Calculated properties

monoclinic ordered SnSe1.25S0.75 (space group Cm) by WC (remark: doubtful: it includes the strain energy of another functional's geometry) -> energy of mixing from SnS2 and SnSe2 in the Fd-3m structure 3.412 meV/atom
rhombohedral ordered SnSe1.75S0.25 (space group R3m) by DFT (r2SCAN) -> energy of mixing from SnS2 and SnSe2 in the Fd-3m structure 2.721 meV/atom